First-principles data

When a (010)-oriented surface of Ta₂O₅ in Cmmm, #65 (film 6.5 angstroms in thickness) is calculated with PBEsol, the CBM depth below vacuum is 3.73 eV. When Ta2O5 (phase not stated) is measured, the electron affinity is 3.3 eV. When a (100)-oriented surface of α-CsHF₂ (film 6.1 angstroms in thickness) is calculated with r²SCAN, the CBM depth below vacuum is 0.71 eV. When a (110)-oriented surface of coloradoite (HgTe) (film 4.7 angstroms in thickness) is calculated with PBE, the CBM depth below vacuum is 3.80 eV. When HgTe (F-43m) is measured, the electron affinity is 5.5 eV. When the (11-20) surface of MgZn3O4 in P3m1 (4.9 Å film) is calculated with PBEsol, the CBM depth below vacuum is 3.97 eV. When a (110)-oriented surface of cubic Rb₂Se (film 23.0 angstroms in thickness) is calculated with PBE, the CBM depth below vacuum is 1.84 eV. When a (001)-oriented surface of HfGeO₄ in I4₁/a, #88 (film 7.9 angstroms in thickness) is calculated with LDA, the CBM depth below vacuum is 4.37 eV. When the (0001) surface of corundum-type In2O3 in R-3c (4.9 Å film) is calculated with HSE06@PBE, the CBM depth below vacuum is 4.11 eV. In experiments on In2O3 (Ia-3), the electron affinity is 4.3 eV. We ran LDA on a (010)-oriented surface of ordered Hf₀.₅Zr₀.₅O₂ in Pc, #7 (film 15.7 angstroms in thickness) and found that its CBM depth below vacuum is 3.99 eV. When a (100)-oriented surface of Sr₂ScVO₆ in I4/m, #87 (film 5.5 angstroms in thickness) is calculated with LDA, the CBM depth below vacuum is 3.60 eV. When the (10-11) surface of lonsdaleite (C) in P63/mmc (4.8 Å film, hydrogen-capped) is calculated with PBE0@PBE, the CBM depth below vacuum is 0.38 eV. When a (010)-oriented surface of In₂Hf₂O₇ in C2/m, #12 (film 13.5 angstroms in thickness) is calculated with PBEsol, the CBM depth below vacuum is 4.41 eV. When a (010)-oriented surface of ordered ZnS₀.₇₅Se₀.₂₅ in Cm, #8 (film 5.8 angstroms in thickness) is calculated with PBE0@PBE, the CBM depth below vacuum is 2.75 eV. When a sheet of SnZnSSe in R3m (2 layers) is calculated with HSE06@PBE (remark: doubtful), the CBM depth below vacuum is 3.76 eV. When a (11-20)-oriented surface of CuInTe₂ in P3m1, #156 (film 6.6 angstroms in thickness) is calculated with RPBE, the CBM depth below vacuum is 4.19 eV. We ran PBE+D3(BJ) on the (001) surface of β-Li2SO4 in P21/c (8.0 Å film) and found that its CBM depth below vacuum is 1.28 eV. When a (110)-oriented surface of MgHf₂N₃I in P4/mmm, #123 (film 6.7 angstroms in thickness) is calculated with PBE, the CBM depth below vacuum is 4.32 eV.